DFT results

marcasite-type manganese diantimonide by DFT-r2SCAN → calculated energy band gap 0.00 eV
AcThPS3 [P21/m] by DFT-r2SCAN → calculated density 6.88 g/cm³, E_hull (compound itself excluded from the hull) 70 meV/atom, crystal binding energy relative to isolated atoms 5.68 eV/atom
Ga1 Li1 Nb1 Rh1 [F4̄3m, cubic] by DFT-r2SCAN → ΔEf -0.57 eV/atom
Zr2Ir2SnSe [I-42d] by DFT-PBE → ΔEf -0.80 eV/atom
Cs2 F6 Hg1 Zn1 [R3̄m, rhombohedral] by DFT-HSE06 → calculated energy band gap 4.39 eV
La2Zn9Al8 [R-3m] by DFT-r2SCAN → atomic volume 17.2 A^3/atom
nitrosyl chloride [Pnma, orthorhombic] by r2SCAN+D4 → ΔEf -0.05 eV/atom
C1 Mn3 Sb1 [R3̄m, rhombohedral] by DFT-r2SCAN → maximum local magnetic moment 3.11 μ_B, μ_0M_s 0.00 T, absolute spin polarisation at the Fermi level 0.0 %, E(lowest non-FM order) − E(FM) -185.2 meV per magnetic atom
Cu5 Lu1 S4 [P2/c, monoclinic] by DFT-HSE06 → atomic volume 17.0 A^3/atom
Br2 Pt2 S1 [Pmmm, orthorhombic] by DFT-HSE06 → calculated minimum vertical gap between the valence and conduction bands 1.78 eV
Br5 K3 V1 [P6₃/mcm, hexagonal] by r2SCAN+U → calculated density 3.45 g/cm³, E_hull (compound itself excluded from the hull) 62 meV/atom
Ce1 Pt2 Sn2 [P4/nmm, tetragonal] by DFT-r2SCAN → ΔEf -0.92 eV/atom
Al2 Ca1 La2 Mg1 [P3̄m1, trigonal] by DFT-PBE → calculated density 3.88 g/cm³, E_hull (compound itself excluded from the hull) 19 meV/atom, crystal binding energy relative to isolated atoms 3.41 eV/atom, density of states at the Fermi level 0.41 per eV per atom
Cu1 F12 Sr5 [Amm2, orthorhombic] by DFT-r2SCAN → calculated density 4.53 g/cm³, E_hull (compound itself excluded from the hull) 42 meV/atom, crystal binding energy relative to isolated atoms 5.10 eV/atom
KCaAlF6 [P42/mmc] by DFT-PBE → calculated minimum vertical gap between the valence and conduction bands 7.12 eV
Cl1 H1 O3 Si2 [Cm, monoclinic] by optB86b-vdW → calculated monolayer Eg,dir − Eg 0.00 eV, ionisation energy of a free-standing layer 7.83 eV, vacuum level difference across the freestanding monolayer 0.84 eV, calculated band gap increase from bulk to freestanding monolayer 0.07 eV, net magnetic moment per unit area of a freestanding monolayer 0 μB per nm²